We ran rev-vdW-DF2 on the reaction cyclo[CH2CH2CH2CH2CH2CH]* → cyclo[CH2CH2CH2CH2CHCH]* + H* on Si-terminated tetragonal WSi2(112) (remark: this method missed its lab check) and found that its activation barrier relative to the adsorbed reactant is 1.71 eV.